Calculations on Tl₃Ga₃S₃Te₂Se (No. 157) with LDA yield a lowest zone-center optical phonon frequency (negative if imaginary) of 37.54 cm^-1.
With GAM, we obtain for ordered Hg₀.₈Zn₀.₂Se₀.₄Te₀.₆ (No. 160) (-3% (112̄0) biaxial strain) a lowest zone-center optical phonon frequency (negative if imaginary) of 14.79 cm^-1.
Calculations on MnGe (P213) (at 5 GPa) with CHGNet 0.3.0 (machine-learned potential) yield a lowest zone-center optical phonon frequency (negative if imaginary) of 98.23 cm^-1.
Calculations on the strontium magnesium platinum germanide SrMgPtGe₂ (No. 119) (+2.25% (001) biaxial strain) with HSE12 yield a lowest zone-center optical phonon frequency (negative if imaginary) of 63.49 cm^-1.
With PBEsol, we obtain for IrPS (No. 31) a lowest zone-center optical phonon frequency (negative if imaginary) of 130.8 cm^-1, a direction-averaged optical dielectric constant of 14.49, a Tr(κL)/3 at 300 K of 62.24 W/(m K), a Tr(κL)/3 at 300 K with zero isotopic mass variance of 63.70 W/(m K) and a mean long-wavelength refractive index of 3.807.
With PBEsol, we obtain for the cesium gold phosphide Cs₃Au₃P₂ (No. 166) (uniaxial ε_[112̄0] = +2.25%, ε⊥ = 0) a lowest zone-center optical phonon frequency (negative if imaginary) of 30.76 cm^-1.
With MACE-MPA-0 (machine-learned potential), we obtain for the Ba-Mg-Pd-Cd compound BaMgPdCd (No. 160) a lowest zone-center optical phonon frequency (negative if imaginary) of 58.51 cm^-1.
Calculations on PtPdSi4 (P4/mmm) with HISS yield a lowest zone-center optical phonon frequency (negative if imaginary) of 71.64 cm^-1.